1. alpha-quartz SiO2 (P3_221, #154), F dopant on an O site neighboring a F dopant on an O site, charge state 0: DFT-r2SCAN net Bader charge of one oxygen atom located 3.8 Å from the centre of the defect -1.61 e, mean Bader charge on 2 O atoms at 3.9 Å from the defect centre -1.62 e, net Bader charge of one oxygen atom located 4.0 Å from the centre of the defect -1.61 e, net Bader charge of one oxygen atom located 4.2 Å from the centre of the defect -1.61 e, net Bader charge of one oxygen atom located 4.3 Å from the centre of the defect -1.62 e, net Bader charge of one silicon atom located 4.4 Å from the centre of the defect 3.23 e
2. alpha-Al2O3, O self-interstitial neighboring a Ge dopant on an Al site, charge state -1: DFT-r2SCAN net Bader charge of one oxygen atom located 2.7 Å from the centre of the defect -1.61 e, net Bader charge of one oxygen atom located 3.0 Å from the centre of the defect -1.67 e, mean Bader charge on 2 Al atoms at 3.1 Å from the defect centre 2.53 e, net Bader charge of one oxygen atom located 3.1 Å from the centre of the defect -1.67 e, net Bader charge of one oxygen atom located 3.2 Å from the centre of the defect -1.67 e, net Bader charge of one oxygen atom located 3.4 Å from the centre of the defect -1.60 e
3. hydroxylated (-111) face of monoclinic-phase HfO2 bearing 2.3 terminal and 2.3 bridging OH groups per square nanometer, O atom (bonded to 2 H, and to Hf of the surface; donating an H bond to O) of intact adsorbed H2O, at a coverage of 0.76/nm²: r2SCAN on r2SCAN+rVV10 geometries atoms-in-molecules (AIM) charge on O in the ground state -1.32 e, Bader charge on core-ionised O, counting the hole's positive charge -0.89 e, gain in QTAIM electron population of the adsorbate due to the core hole (exaggerates the charge transfer) 0.21
4. bare monoclinic-phase ZrO2 (-111) substrate, surface O atom (bonded to 3 Zr; 2.5 Å below the surface's top heavy atom; one of 3 alike): r2SCAN on r2SCAN+rVV10 geometries atoms-in-molecules (AIM) charge on O in the ground state -1.29 e, Bader charge on core-ionised O, counting the hole's positive charge -0.81 e